Computed values

Si4CGe3 (P-4m2), Va_{Ge}^{0} (site 1 of 2), relative to the pure elements, supercell of 64 atoms by r2SCAN -> defect formation enthalpy ΔH_f 1.97 eV
ZnHf4N2 (P21/m), Hf_{Zn}^{0}, relative to the pure elements, supercell of 28 atoms by PBEsol -> defect formation enthalpy ΔH_f 2.98 eV
TlCsO2 (R-3m), Tl_{Cs}^{0}, relative to the pure elements, supercell of 28 atoms by PET-OMat-S+D3(BJ) (machine-learned potential) -> defect formation enthalpy ΔH_f 1.17 eV
Ir2Ru4MoW (Amm2), Va_{Ru}^{0} (site 2 of 3), relative to the pure elements, supercell of 32 atoms by r²SCAN+rVV10+SOC (remark: doubtful: it includes the strain energy of another functional's geometry) -> defect formation enthalpy ΔH_f 3.03 eV
FeAlSi (I4mm), neutral Fe-on-Si antisite, 27-atom cell, from the pure elements by r2SCAN -> defect formation enthalpy ΔH_f 0.11 eV
Ir3La7 (P63mc), H_{i}^{0}, 40-atom supercell, La-rich conditions by HSE06 (remark: doubtful: it includes the strain energy of another functional's geometry) -> defect formation enthalpy ΔH_f -0.81 eV
La4Pd2Ag5 (P-1), neutral Ag vacancy (site 3 of 3), 33-atom cell, from the pure elements by PBEsol -> defect formation enthalpy ΔH_f 0.48 eV
Hf5NiSb3 (P63/mcm), neutral N interstitial, 36-atom cell, from the pure elements by PET-OMat-S (machine-learned potential) -> defect formation enthalpy ΔH_f -1.26 eV
TaTe3 (P21/m), Va_{Ta}^{0} (site 1 of 2), 32-atom supercell, Ta-rich conditions by rVV10 -> defect formation enthalpy ΔH_f 1.92 eV
Zn2Hg3MgS6 (Cm), Hg_{Zn}^{0} (site 2 of 2), relative to the pure elements, supercell of 36 atoms by WC (remark: doubtful: it includes the strain energy of another functional's geometry) -> defect formation enthalpy ΔH_f 0.76 eV
W3Ta5 (P4/mmm), Va_{Ta}^{0} (site 1 of 3), 32-atom supercell, Ta-rich conditions by r²SCAN+rVV10 -> defect formation enthalpy ΔH_f 5.52 eV
TaSiTe (P4/nmm), Va_{Si}^{0}, relative to the pure elements, supercell of 24 atoms by r2SCAN (remark: doubtful: it includes the strain energy of another functional's geometry) -> defect formation enthalpy ΔH_f 2.75 eV
Zn8Pd4Y (C2/m), Zn_{Pd}^{0}, relative to the pure elements, supercell of 26 atoms by PBEsol -> defect formation enthalpy ΔH_f 0.84 eV
Ag2Pd7Ca3 (C2/m), Va_{Pd}^{0} (7-fold site), relative to the pure elements, supercell of 36 atoms by rev-vdW-DF2 (remark: doubtful: it includes the strain energy of another functional's geometry) -> defect formation enthalpy ΔH_f 1.40 eV
Sn2Zr2S3Se5 (P3m1), Va_{Se}^{0} (site 5 of 5), relative to the pure elements, supercell of 36 atoms by LDA (remark: doubtful: it includes the strain energy of another functional's geometry) -> defect formation enthalpy ΔH_f 2.96 eV
MnCsTe2 (P-1), Va_{Te}^{0} (3-fold site), relative to the pure elements, supercell of 32 atoms by PBEsol -> defect formation enthalpy ΔH_f 1.67 eV
HfZrInAl (P4mm), neutral Hf interstitial, 32-atom cell, from the pure elements by BEEF-vdW (remark: doubtful: it includes the strain energy of another functional's geometry) -> defect formation enthalpy ΔH_f 4.68 eV
Sr2Pd3Ge (R-3m), neutral Sr vacancy, 24-atom cell, from the pure elements by HSE06 (remark: doubtful: it includes the strain energy of another functional's geometry) -> defect formation enthalpy ΔH_f 0.50 eV
Sn3TaS4Se4 (P2/m), Va_{S}^{0} (next to 3 Sn), relative to the pure elements, supercell of 24 atoms by SOGGA (remark: doubtful: it includes the strain energy of another functional's geometry) -> defect formation enthalpy ΔH_f 1.69 eV
AlHf2N MAX phase (P63/mmc), N_{Al}^{0}, relative to the pure elements, supercell of 32 atoms by OFR2 (remark: doubtful: it includes the strain energy of another functional's geometry) -> defect formation enthalpy ΔH_f 0.97 eV
Al6AsSb5 (Cm), Sb_{Al}^{0} (site 3 of 6), relative to the pure elements, supercell of 48 atoms by r²SCAN+D4 -> defect formation enthalpy ΔH_f 2.10 eV
Cs2GeSe4 (P-1), neutral Se-on-Ge antisite, 28-atom cell, from the pure elements by WC (remark: doubtful: it includes the strain energy of another functional's geometry) -> defect formation enthalpy ΔH_f 1.88 eV
Ga2Ag2STe3 (C2), Va_{Ga}^{0}, relative to the pure elements, supercell of 32 atoms by HSE06 (remark: doubtful: it includes the strain energy of another functional's geometry) -> defect formation enthalpy ΔH_f 3.82 eV
La2Pt3AgGe4 (P-4m2), neutral Pt vacancy (4-fold site), 30-atom cell, from the pure elements by r2SCAN -> defect formation enthalpy ΔH_f 1.83 eV
NbW3Se4Te4 (Pm), neutral Nb-on-Te antisite (site 2 of 4), 24-atom cell, from the pure elements by rVV10 -> defect formation enthalpy ΔH_f 2.51 eV
AlIn2N3 (P63mc), Al_{In}^{0} (site 1 of 2), relative to the pure elements, supercell of 48 atoms by r2SCAN -> defect formation enthalpy ΔH_f -3.04 eV
Mn3TeO8 (P2), Va_{O}^{0} (site 4 of 4), relative to the pure elements, supercell of 24 atoms by HSE06 (remark: doubtful: it includes the strain energy of another functional's geometry) -> defect formation enthalpy ΔH_f 3.30 eV
MnCrIn2O6 (P1), Va_{O}^{0} (site 1 of 6), relative to the pure elements, supercell of 30 atoms by PBEsol -> defect formation enthalpy ΔH_f 4.03 eV
Sc2Ba3Sb4 (C2/m), Va_{Ba}^{0} (12-fold site), relative to the pure elements, supercell of 36 atoms by MS0 (remark: doubtful: it includes the strain energy of another functional's geometry) -> defect formation enthalpy ΔH_f 3.27 eV
yavapaiite-type ZrBaP2O8, Va_{O}^{0} (site 1 of 3), relative to the pure elements, supercell of 36 atoms by HSE06 -> defect formation enthalpy ΔH_f 4.87 eV
ZrHfS2Te2, Va_{Te}^{0} (next to 2 Hf and 1 Zr) in a sheet, relative to the pure elements, supercell of 36 atoms by HSE06 (remark: doubtful: it includes the strain energy of another functional's geometry) -> defect formation enthalpy ΔH_f 2.67 eV
BaLaAuTe3 (Cmcm), neutral La-on-Au antisite, 36-atom cell, from the pure elements by PBEsol -> defect formation enthalpy ΔH_f 0.32 eV